MnP-type zirconium monotelluride in Pnma, orthorhombic was studied in r²SCAN, where its density equals 7.33 g/cm³, its energy above competing phases equals 25 meV/atom, its cohesive energy equals 4.99 eV/atom and its states at Fermi level equals 0.37 per eV per atom.
Within r²SCAN, TiNb2C2 in C2/c is found to have a density of 6.64 g/cm³, an energy above competing phases of 52 meV/atom, a cohesive energy of 7.24 eV/atom and a states at Fermi level of 0.66 per eV per atom.
Within r²SCAN, SrHf(AsO₄)₂ in C2/m, monoclinic is found to have a density of 5.07 g/cm³, an energy above competing phases of 7 meV/atom and a cohesive energy of 5.45 eV/atom.
Sn3GeO8 in Immm was studied in rev-vdW-DF2, where its density equals 6.61 g/cm³ and its energy above competing phases equals 31 meV/atom.
Experiment gives FeS2 (pyrite, Pa-3) a density of 5 g/cm³ (specific gravity) and a cohesive energy of 3.92 eV per atom. Within r²SCAN, pyrite FeS2 in Pa-3 (no spin) is found to have a density of 5.05 g/cm³ and a cohesive energy of 4.03 eV/atom.
Within HSEsol, Pb15CdTe16 in Im-3m is found to have a density of 8.28 g/cm³ and an energy above competing phases of 17 meV/atom.
Within r²SCAN+rVV10, MgCd₂Se₂S in Cmc2₁, orthorhombic is found to have a density of 4.61 g/cm³, an energy above competing phases of 42 meV/atom and a cohesive energy of 3.17 eV/atom.
Within r²SCAN, Dy₄S₃Br in P6₃/mmc, hexagonal is found to have a density of 7.81 g/cm³, an energy above competing phases of 102 meV/atom and a states at Fermi level of 0.43 per eV per atom.